DFT results

formula; space group; system; functional; remark; result
Nb; Im-3m; Ta on Nb's site next to a vacancy of Nb, in the lowest form on its migration path; RPBE; the same calculation in PBEsol missed its lab check; trace of the relaxation volume tensor -7.6 Å^3
Ar at the coincidence interface of Mo(110) with TiN(001); -; one solute atom per 0.84 nm², matched at 12:10 surface cells, rotated by 26.2°, TiN strained by -1.9% and -4.1%; RPBE; "not checked against measurements; an idealized interface, with no sites tried inside the TiN"; energy change on moving the solute from a substitutional site in bulk Mo to the most stable segregation site -3.27 eV
ZB ZnO containing 8.33% sodium and 8.33% indium (cation basis); -; zero stress, one Zn40Na4In4O48 special quasirandom structure (SQS); LDA; the same calculation in HSE06 missed its lab check; calculated Eg (counting any defect levels) 0.4 eV
Si on Hf's site near the interface of amorphous HfO2 on amorphous SiO2; -; 0.3 Å into the amorphous HfO2 from interface 2, at a site bonded to 7 O; r2SCAN; "one site in one model; a metastable level in HSE06; the glass itself may hold the carrier; involves a charge at which the stack's own anions bond to each other; not converged with the cell's size; the same calculation in HSE06 missed its lab check"; ε(+2/+1) − E_VBM, a-HfO2 0.49 eV
aqueous etch step in which H3PO4 cleaves the Si-O bond of SiF2-O in the ring cluster SiF2O(SiH2O) used to model strained SiO2; -; 3 additional explicit water molecules, 1 M etchant, associative pathway, not the lowest path found; LC-ωPBE-D3(BJ)/SMD//B3LYP-D4; "this method missed its lab check; rough, as a constrained structure stands in for a saddle"; Δ‡G at 25 °C (greatest increase from the reactants or any preceding local minimum) 35.8 kJ/mol
the reaction SiH2Cl2* → SiHCl2* + H* on Co/Si-terminated CoSi(100) precovered with 3.2 Me-amd per nm²; -; 1.56 nm² cell, Me-amd: N,N'-dimethylacetamidinate; RPBE//rev-vdW-DF2; "the layer has a lower arrangement that the search missed; any barrier to entering the layer is left out; only an estimate, as no saddle converged"; transition-state energy relative to the gas-phase reactant 1.38 eV
interstitial H in amorphous Sn-Zn oxide (Sn:Zn = 1:2); -; 154-atom sample no. 1; r2SCAN; "a learned potential made the glass; not checked against measurements; the RPA puts such levels lower in energy; the trap may ionise in a larger cell"; Ec − E(+1/-1), lowest-energy site for each charge state -0.70 eV
N-adsorbed Rh(100) (θ = 0.9 N/nm², initially adsorbate-free surface); -; surface area of 1.15 nm² per cell; rev-vdW-DF2//r2SCAN+rVV10; r2SCAN+rVV10 missed its lab check on level shifts; "WF 5.42 eV; ΔΦ relative to the unmodified surface 0.04 eV"
SiC; P63mc; (0001) surface, wurtzite structure, 20.2 Å slab, relaxed in the 1×1 cell, cut between atomic planes 1.90 Å apart, with Si outermost on one side and C on the other, on the side cut with Si outermost, for the outermost Si atom; r2SCAN; may depend on the slab's thickness; "outward displacement from the ideal bulk position 0.00 Å; displacement parallel to the surface from the ideal bulk site 0.00 Å; q_Bader 2.07 e; shortest Si-C interatomic distance 1.878 Å; on-site magnetic moment m 0.28 μB"
near-interface C_O plus H in an a-Al2O3/a-InGaZnO4 stack; -; d_int = 6.9 Å (in a-InGaZnO4, from interface #1); HSE06; "one site in one model; one charge is only metastable; includes a wider rearrangement of the stack; an unsure charge correction; its depth differs with its charge; this method missed its lab check"; ε(+5/+4) − E_VBM, a-InGaZnO4 4.78 eV
diamond cubic Si; -; substitutional Bi complexed with interstitial C, total magnetization (μB): 1 for q = 0, 0 for q = -1; r2SCAN; "from an extrapolated curve; such barriers missed their lab check, and real ones can be far lower"; classical hole-capture energy barrier from the crossing of the configuration-coordinate curves, initial charge -1 1.02 eV
perovskite-type BaTiO3 in which lead replaces 2 of the barium atoms in 8 formula units; -; single special quasi-random structure, zero-stress relaxed, space group Cm (No. 8), pseudocubic axes with a ≤ b ≤ c, monodomain, 0 K, constant-strain conditions; PBEsol; "the same calculation in r2SCAN+rVV10 missed its lab check; the cell is polar, so this may be a frozen ferroelectric's response"; "directionally averaged static relative permittivity εr 120; static κ along the a axis 157; static κ along the b axis 157; static k value in the c direction 47.1"
Cu; Fm-3m; ordered alloy with Te on 1 of 16 Cu sites, neutral Cu15Te cell of symmetry Im-3m, in tension along [110], other stresses relaxed; r2SCAN; "not checked against measurements; earlier instabilities weren't tested"; "ideal tensile strength (first maximum of the true stress) 3.65 GPa; nominal tensile strain at the stress maximum 7.5 %; relative change in ideal tensile strength (ITS) compared with the undoped material -32.8 %"
amorphous SiOₓ with x = 1.5 (modelled as Si44O66); -; one Ar atom, at one cell's lowest site, centred 3.1 Å from the nearest atom of the undisturbed glass, closest contact Ar to O 3.13 Å, at rest; r2SCAN+rVV10; the glass is a bond-switching model; "Bader charge on Ar 0.00 e; max. glass-atom displacement 0.04 Å; glass strain energy 0.00 eV"
Pmc2₁ MgZnO2 with an Mo-for-Zn substitution level of 3.12% (6.6×10²⁰ cm⁻³); -; ordered alloy, periodic array of neutral dopants, at the undoped r2SCAN lattice, site symmetry 1; r2SCAN; "not checked against measurements; another form is close in energy, and other methods may prefer it"; "mean lattice strain Δa/a on cell relaxation 0.177 %; fractional change in lattice parameter a upon cell relaxation 0.589 %; free-cell lattice strain along b 0.345 %; relative c-axis expansion expected on cell optimization -0.403 %; dopant lattice expansion coefficient β = (Δa/a)/N 2.67 Å^3; calculated change in Eg due only to the lattice strain from the dopants -0.003 eV"
InGaZnO4; P2/m, monoclinic; Rh substitutional on Ga, Ga and Zn ordered in rows, charge 0, spin 1, about Cs symmetry, nucleus: Zn with 4 O at 1.97 to 1.99 Å, 3.36 Å from the atom with the most spin, mean of 2 alike; HSE06; the isotropic part lacks core polarization; "⁶⁷Zn Fermi contact parameter a 1.92 MHz; ⁶⁷Zn anisotropic hyperfine constant b (A∥ = a + 2b) 0.50 MHz"
N interstitial near the amorphous SiO2/amorphous InGaZnO4 interface; -; 1.8 Å into the amorphous InGaZnO4 from interface 2, bonded to 1 Ga + 2 O at charge +3, bonded to 1 In + 1 O + 1 Si + 1 Zn at charge -1; HSE06; "one site in one model; not converged with the cell's size; this method missed its lab check"; "ε(+3/+2) − E_VBM, a-InGaZnO4 1.20 eV; EC − Et (+3/+2, a-InGaZnO4) 1.43 eV; ε(+3/+2) − E_VBM, a-SiO2 2.36 eV; EC − Et (+3/+2, a-SiO2) 5.11 eV"
As vacancy decorated with 2 F near the interface of Al2O3 on an As-terminated GaAs(001) substrate; -; distance from interface 1 0.7 Å, within GaAs, upper (001) face ending in As and adjoining Al2O3; HSE06; one site in one model; "total spin magnetisation in charge state 0 1 μB; maximum on-site spin moment from Hirshfeld partitioning, on As, charge state 0 0.64 μB"
bare Ir(111) surface; -; band of the antisymmetric C-H stretch of CH3 bonded to Pt (4 modes per cell) at the reacting site after the step Pt(MeCp)Me3 → Pt(MeCp)Me2* + Me*, in-plane cell area of 1.0 nm²; r2SCAN+rVV10; "not checked against measurements; other bonds also changed, which the equation doesn't show; the product may have lower forms"; infrared intensity per cell for polarization perpendicular to the surface 20 km/mol
beta-Ga2O3; C2/m; Fe on Ga's site next to Hf on Ga's site, charge +1, spin 5/2, on the Ga site with 6 O at a mean 2.00 Å and the Ga site with 6 O at a mean 2.00 Å, about C1 symmetry, nucleus: O with 1 Ga at 1.85 Å, 1 Fe at 2.01 Å and 1 Hf at 2.01 Å, 2.01 Å from the atom with the most spin; r2SCAN on HSE06 geometries; -; "electric quadrupole interaction constant eQV_zz/h of O-17 -3.57 MHz; Voronoi spin population of the atom 0.116 electrons"
SiH2F2* dissociation to SiH2F* and F* on NiSi(010) with mixed Ni/Si termination (indexed with b < a < c); -; -; RPBE//rev-vdW-DF2; "not checked against measurements; a bond is so stretched that an adsorbate may be little more than its pieces"; surface reaction energy ΔE, each adsorbate in its own cell -0.37 eV
amorphous multicomponent oxide with In, Ga and Zn cations in a mole ratio of 10:1:1; -; "Ga atom (neighbours O at 1.80, 1.83 and 1.86 Å; H at 1.59 Å; nearest metal Ga at 3.03 Å; 1.59 Å from the defect) at an O vacancy holding two H (charge 0; as two H on metals; the missing O was bonded to 2 Ga and 1 Zn; nearest metals Ga at 1.6 Å, Ga at 2.1 Å, Zn at 2.1 Å, Ga at 3.2 Å and In at 3.5 Å)"; LAK on r2SCAN geometries; "such values missed their lab check; a learned potential made the glass; includes a lasting rearrangement of the glass"; "nuclear quadrupole coupling constant C_Q of ⁷¹Ga 9.3 MHz; asymmetry parameter of the nuclear quadrupole interaction 0.84"
beta-Si3N4; -; Cd substitutional on Si, 1×10²⁰ cm⁻³ of defects in the -2 charge state, neglecting phonon-carrier scattering; HSE06 (partly with r2SCAN force constants) + T-matrix and Boltzmann transport; "the same calculation in r2SCAN missed its lab check on dopants that give free carriers; the defect's scattering is probably a little low; this method makes the pure crystal's conductivity far too high"; "mean defect-induced phonon scattering rate at 2 THz 15 ns⁻¹; mean defect-induced phonon scattering rate at 3 THz 330 ns⁻¹; mean defect-induced phonon scattering rate at 4 THz 310 ns⁻¹; mean defect-induced phonon scattering rate at 6 THz 220 ns⁻¹; mean defect-induced phonon scattering rate at 8 THz 190 ns⁻¹; mean defect-induced phonon scattering rate at 12 THz 160 ns⁻¹"
bare NiAl(110); -; ordered monolayer of the alcohol C12H26O (R-OH → RO* + ½ H2, R = dodecyl), 3.46 molecules per nm², 2 per cell; rev-vdW-DF2; "this kind of calculation missed its lab check; such changes were mostly too negative"; change in work function after coating (Δφ) -1.80 eV